| formula | space group | system | method | remark | result |
|---|---|---|---|---|---|
| a 4-layer stack of GaS in AbbA BccB CaaC AccA stacking | - | sites lettered from the bottom, anions in capitals | HSE06 on r²SCAN+rVV10 geometries | not checked against measurements | layer-projected weight of the conduction band minimum (CBM) on layer 1 from the bottom 10 %; layer-projected weight of the conduction band minimum (CBM) on layer 2 from the bottom 29 %; layer-projected weight of the conduction band minimum (CBM) on layer 3 from the bottom 42 %; layer-projected weight of the conduction band minimum (CBM) on layer 4 from the bottom 19 % |
| amorphous form of In₂O₃ | - | In atom (bonded to 4 O; 3.37 Å from the defect) at an O vacancy holding one H (charge +1; as H on metal; the missing O was bonded to 4 In; nearest metals In at 2.1 Å, In at 2.1 Å, In at 2.4 Å, In at 2.5 Å and In at 3.5 Å) | LAK on r²SCAN geometries | such values missed their lab check, which had only other elements; a learned potential made the glass | C_Q (e²qQ/h) of ¹¹⁵In 267 MHz |
| am-Ta₂O₅ with a surface OH concentration of 4.7 per nm² | - | N atom (in C8H20N2OTa; bonded to C and Ta) of the adsorbed product of the step O-Ta(NtBu)(NEt2)2* + H2O → O-Ta(NtBu)(NEt2)(OH)* + HNEt2 (earlier: Ta(NtBu)(NEt2)3 binds at O-H and loses NEt2 as HNEt2), coverage 0.79 per nm² | HSE06 ΔSCF on r²SCAN+rVV10 geometries | its lab check passed, but had no case like this; one small patch, and a learned potential made the glass; the surface is metastable, as it has a lower form; the product may have lower forms | N 1s core-level binding energy (CLBE, from the surface's pre-adsorption vacuum level, aligned to one measured peak) 401.72 eV |
| amorphous InGaZnO₄ surface model (OH coverage = 6.9 nm⁻²) | - | band of the bend of OH bonded to two Zn (mixed with the bend of OH bonded to Ga and In; the lower in wavenumber of 2 such; one mode per cell) at the reacting site after the step O-H* + O-WF5* → (O)2WF4* + HF (earlier: WF6 binds at O-H and loses F as HF), 1.2 nm² cell | PBEsol | not checked against measurements; one small patch, and a learned potential made the glass; the product may have lower forms; rough, from few k-points | IR intensity per cell summed over both in-plane directions 13 km/mol |
| baddeleyite-type HfO₂ | - | Hf-site Sn complexed with the Li interstitial, in its lowest form at each charge | DD-r²SCAN | not checked against measurements | lowest principal value of the defect elastic dipole, q = -1, Fermi energy at the valence-band maximum (expansion positive) 20.9 eV; middle principal elastic dipole moment at charge -1, Fermi level at VBM (sign convention: positive expands the crystal) 23.6 eV; maximum principal elastic dipole, charge -1, EF − E_VBM = 0 (positive for expansion) 25.1 eV |
| Si₂CN₄ | Aea2 | C-site Be | G₀W₀@r²SCAN + r²SCAN relaxation energies | the host's gap may be too narrow; not converged with the cell's size; not checked against measurements | trap level Et − Ev (-2/-1) 3.65 eV |
| amorphous multicomponent oxide with In, Ga and Zn cations in a mole ratio of 1:1:2 | - | Ga atom (neighbours O at 1.82, 1.85 and 1.86 Å; H at 1.65 Å; nearest metal Ga at 3.01 Å; 1.65 Å from the defect) at an O vacancy holding one H (charge +1; as H on metal; the missing O was bonded to 1 Ga and 2 Zn; nearest metals Ga at 1.9 Å, Zn at 1.9 Å, Zn at 2.5 Å, Ga at 3.3 Å and Zn at 3.4 Å) | r²SCAN ΔSCF | not checked against measurements; a learned potential made the glass; without the cell's charged background, about 0.2 eV higher per unit of positive charge | Ga 2p chemical shift in binding energy, referenced to the average of all Ga sites in the defect-free film 0.35 eV |
| amorphous gallium zinc oxide with an atomic Ga:Zn ratio of 1:2 | - | Ga atom (with a share of the trapped electrons; neighbours O at 1.88, 2.06, 2.07 and 2.12 Å; nearest metal Zn at 2.47 Å; 1.58 Å from the defect) at an O vacancy (charge 0; the missing O was bonded to 1 Ga and 2 Zn; nearest metals Zn at 1.3 Å, Ga at 1.6 Å, Zn at 2.2 Å, Zn at 3.4 Å and Ga at 3.4 Å) | LAK on r²SCAN geometries | such values missed their lab check; a learned potential made the glass | ⁷¹Ga quadrupole coupling constant (C_Q) -23.1 MHz; quadrupolar asymmetry parameter ηQ 0.55 |